DFT results

CsK2LiCl4 in Cmmm was studied in HISS+SOC, where its GH equals 6.94 GPa, its Hill-averaged Young's modulus equals 18.51 GPa, its Γ-point frequency of the computational cell's topmost phonon branch equals 207.6 1/cm, its VRH Poisson's ratio equals 0.334, its longitudinal wave speed cL in a polycrystal equals 3.316 km s⁻¹ and its speed of sound (shear waves, polycrystal) equals 1.656 km s⁻¹.
NbPdSi in I4mm was studied in SevenNet-l3i5 (machine-learned potential), where its wavenumber of the lowest-lying optical phonon at the Brillouin zone centre (negative if imaginary) equals 116.4 1/cm.
Within PET-MAD-S 1.6 (machine-learned potential), Al3NbRh2 in P4/mmm is found to have a volume of 14.4 Å^3/atom.
Within hybrid DFT (HSE06), BaAgP in P-6m2 (-3% uniaxial strain along [0001]) is found to have an average strain perpendicular to the loading direction of 0.437 %.